Simulation summary

- reaction of the SiGe model cluster Si(GeH$_3$)(OH)$_2$-GeH$_3$ with two molecules of HF in water that breaks the Si–Ge bond, 3 further explicit waters, etchant at 1 mol/L, its parts already together, associative path: ωB97M-V/C-PCM//B3LYP-D4 (remark: this method missed its lab check; the change with temperature is unreliable; ωB97M-V's barriers for Ge and SiGe are far above those from measured etch rates) lg(k/s⁻¹) per bond from Eyring theory at 80 °C and c(preassociated etchant) = 1 mol/L 0.6
- Si–F bond cleavage in Si(OH)$_2$F-F by OH⁻ in aqueous solution, 3 further explicit waters, etchant at 1 mol/L, associative path: LC-ωPBE-D3(BJ)/SMD//B3LYP-D4 (remark: this method missed its lab check; the change with temperature is unreliable) decadic logarithm of the Eyring–Polanyi rate per bond in s⁻¹ at 80 °C with etchant at 1 mol dm⁻³ 4.4
- aqueous oxidation of the Si-Si bond of SiH-Si under the dimer of a nine-atom cage cut from Si(100) and capped with H (a cluster model of silicon) by peracetic acid, 3 further explicit waters, etchant at 1 mol/L, one-step oxidation: r²SCAN-D4/SMD//B3LYP-D4 (remark: this method missed its lab check; the change with temperature is unreliable) decadic logarithm of the Eyring–Polanyi rate per bond in s⁻¹ at 80 °C with etchant at 1 mol dm⁻³ 0.6
- aqueous Ge-Si oxidation by CH3CO3H (SiGe cluster model: GeH$_2$(SiH$_3$)-SiH$_3$), 3 further explicit waters, etchant at 1 mol/L, one-step oxidation: ωB97M-V/C-PCM//B3LYP-D4 (remark: this method missed its lab check; the change with temperature is unreliable; ωB97M-V's barriers for Ge and SiGe are far above those from measured etch rates) decadic logarithm of the Eyring–Polanyi rate per bond in s⁻¹ at 80 °C with etchant at 1 mol dm⁻³ -7.2
- HF-induced Si–Si bond scission in the silicon model cluster Si(SiH$_3$)$_2$(OH)–SiH$_3$ in the aqueous phase, 4 further explicit waters, etchant at 1 mol/L, associative path: r²SCAN-D4/SMD//B3LYP-D4 (remark: this method missed its lab check; the change with temperature is unreliable) decadic logarithm of the Eyring–Polanyi rate per bond in s⁻¹ at 80 °C with etchant at 1 mol dm⁻³ -2.2
- the aqueous cleavage of the Si-O bond of Si(OSiH3)2F-OSiH3 (a cluster model of SiO2) by HF with HCl, 3 further explicit waters, etchant at 1 mol/L, its parts already together, associative path: PBE0-D3(BJ)/SMD//B3LYP-D4 (remark: this method missed its lab check; the change with temperature is unreliable) lg(k/s⁻¹) per bond from Eyring theory at 80 °C and c(preassociated etchant) = 1 mol/L 1.1
- Si-O bond breaking by HF(aq) in SiO$_2$ modeled as a Si(OSiH$_3$)(OH)$_2$-OH cluster, 3 further explicit waters, etchant at 1 mol/L, associative path: DLPNO-CCSD(T)/CBS//B3LYP-D4 plus ωB97M-V/SMD solvation (remark: this method missed its lab check; the change with temperature is unreliable) decadic logarithm of the Eyring–Polanyi rate per bond in s⁻¹ at 80 °C with etchant at 1 mol dm⁻³ 1.5
- Si-N bond breaking by H$_3$PO$_4$(aq) in SiCN modeled as a Si(NH$_2$)$_3$-NHSi(CH$_3$)$_3$ cluster, 3 further explicit waters, etchant at 1 mol/L, associative path: r²SCAN-D4/SMD//B3LYP-D4 (remark: this method missed its lab check; the change with temperature is unreliable; probably overstates the barrier, as another protonated group would leave first; ωB97M-V's Si-N barriers are far below those from measured etch rates) decadic logarithm of the Eyring–Polanyi rate per bond in s⁻¹ at 80 °C with etchant at 1 mol dm⁻³ 6.2, decadic logarithm of the Eyring–Polanyi rate per bond in s⁻¹ at 160 °C with etchant at 1 mol dm⁻³ 7.7
- combined attack of H$_3$PO$_4$ and H$_3$O⁺ on B(OH)$_2$–OSi(OH)$_3$ with B–O bond rupture in water (molecular model of borosilicate glass), 3 further explicit waters, etchant at 1 mol/L, its parts already together, associative path: r²SCAN-D4/SMD//B3LYP-D4 (remark: this method missed its lab check; the change with temperature is unreliable) lg(k/s⁻¹) per bond from Eyring theory at 80 °C and c(preassociated etchant) = 1 mol/L 4.1, lg(k/s⁻¹) per bond from Eyring theory at 160 °C and c(preassociated etchant) = 1 mol/L 3.8
- the aqueous cleavage of the Si-N bond of Si(NH2)2(OH)-NH2 (a cluster model of silicon nitride) by HF, 3 further explicit waters, etchant at 1 mol/L, associative path: LC-ωPBE-D3(BJ)/SMD//B3LYP-D4 (remark: this method missed its lab check; the change with temperature is unreliable; ωB97M-V's Si-N barriers are far below those from measured etch rates) decadic logarithm of the Eyring–Polanyi rate per bond in s⁻¹ at 80 °C with etchant at 1 mol dm⁻³ 9.4
- neutral aqueous hydrolysis of GeH$_3$–SiH$_3$ (a cluster mimicking SiGe) at the Ge–Si bond, 3 further explicit waters, in pure water, direct path with no adduct: PBE0-D3(BJ)/SMD//B3LYP-D4 (remark: this method missed its lab check; the change with temperature is unreliable; ωB97M-V's barriers for Ge and SiGe are far above those from measured etch rates) base-10 logarithm of the per-bond Eyring rate (s⁻¹) in neat water at 80 °C -16.9, base-10 logarithm of the per-bond Eyring rate (s⁻¹) in neat water at 160 °C -12.6
- aqueous cleavage of the Si-H bond of Si(OSiH3)(SiH3)2-H (a cluster model of silicon's native oxide) by water, 3 further explicit waters, in pure water, associative path: PBE0-D3(BJ)/SMD//B3LYP-D4 (remark: this method missed its lab check; the change with temperature is unreliable) base-10 logarithm of the per-bond Eyring rate (s⁻¹) in neat water at 80 °C -1.7, base-10 logarithm of the per-bond Eyring rate (s⁻¹) in neat water at 160 °C -0.7
- the aqueous cleavage of the Ge-H bond of Ge(GeH3)2(SiH3)-H (a cluster model of SiGe) by F⁻, 3 further explicit waters, etchant at 1 mol/L, direct path with no adduct: r²SCAN-D4/SMD//B3LYP-D4 (remark: this method missed its lab check; the change with temperature is unreliable; ωB97M-V's barriers for Ge and SiGe are far above those from measured etch rates) decadic logarithm of the Eyring–Polanyi rate per bond in s⁻¹ at 80 °C with etchant at 1 mol dm⁻³ -11.9
- aqueous cleavage of the Ge-Si bond of GeH-Si at a corner of a ten-atom cage cut from silicon and capped with H, as on a (111) face, with Si elsewhere (a cluster model of SiGe) by HF2⁻, 3 further explicit waters, etchant at 1 mol/L, direct path with no adduct: PBE0-D3(BJ)/SMD//B3LYP-D4 (remark: this method missed its lab check; the change with temperature is unreliable; ωB97M-V's barriers for Ge and SiGe are far above those from measured etch rates) decadic logarithm of the Eyring–Polanyi rate per bond in s⁻¹ at 80 °C with etchant at 1 mol dm⁻³ -14.8
- aqueous cleavage of the Si-O bond of Si(OH)2-O in the ring Si(OH)2O(SiH2O)3 (a cluster model of SiO2) by water (helped by H3PO4), 3 further explicit waters, etchant at 1 mol/L, associative path: PBE0-D3(BJ)/SMD//B3LYP-D4 (remark: this method missed its lab check; the change with temperature is unreliable) decadic logarithm of the Eyring–Polanyi rate per bond in s⁻¹ at 80 °C with etchant at 1 mol dm⁻³ -3.1, decadic logarithm of the Eyring–Polanyi rate per bond in s⁻¹ at 160 °C with etchant at 1 mol dm⁻³ -2.4
- aqueous cleavage of the Si-O bond of Si(CH3)3-OSi(OH)3 (a cluster model of a silylated oxide or low-k film) by H3PO4 with H3O⁺, 3 further explicit waters, etchant at 1 mol/L, its parts already together, direct path with no adduct: ωB97M-V/C-PCM//B3LYP-D4 (remark: this method missed its lab check; the change with temperature is unreliable) lg(k/s⁻¹) per bond from Eyring theory at 80 °C and c(preassociated etchant) = 1 mol/L -3.0, lg(k/s⁻¹) per bond from Eyring theory at 160 °C and c(preassociated etchant) = 1 mol/L -1.9